Computed values

1. Pd3Cu2 in R-3m, on the lattice of Ni3Cu2: GGA-PBEsol calculated band gap Eg 0.0 eV